Calculated properties

Task: estimate the rev-vdW-DF2 result for the band of the antisymmetric C-H stretch of CH3 bonded to N (the lower in wavenumber of 2 such; one mode per cell) at the reacting site after the step O-HfCl3* + MeNH2 → O-HfCl2(NHMe)* + HCl (earlier: HfCl4 binds at O-H and loses Cl as HCl) on low-cristobalite SiO2(101) (single-silanol coverage: 4.9 nm⁻²) (computational cell 1.6 nm² in area) (remark: such values missed their lab check in r2SCAN+rVV10; the product may have lower forms).
Answer: harmonic frequency 2986 1/cm